First-principles data

When Fe2AgAl3 (space group P4/mmm) is calculated with HSE03, the calculated E_gap is 0.00 eV.